low-cristobalite SiO2(101) (single-silanol coverage: 4.9 nm⁻²), band of the O-H stretch of weakly hydrogen-bonded OH bonded to Si (the lower in wavenumber of 2 such; one mode per cell) at the reacting site after the step O-Ru(C5H5)* + HCOOH → O-Ru(O2CH)* + CpH (earlier: RuCp2 binds at O-H and loses Cp as CpH), slab model with a cell area of 1.6 nm²; GGA-PBEsol (remark: not checked against measurements; the product may have lower forms); per-cell infrared absorption intensity for light polarized normal to the surface: 0.0 km/mol